Calculated properties

F on O's site next to Mg on Si's site in α-quartz SiO2 (P3221) (charge 0, spin 1/2, about C1 symmetry, nucleus: F with 1 Si at 1.63 Å and 1 Mg at 1.95 Å, part of the defect, 2.98 Å from the atom with the most spin) was studied in HSE (remark: HSE06, which gave the structure, may spread the hole too far; in a test radical the isotropic part was over 25% off the all-electron value), where its isotropic part of the fluorine-19 hyperfine coupling equals -2.78 MHz and its anisotropic ¹⁹F hyperfine constant b (A∥ = a + 2b) equals 2.26 MHz.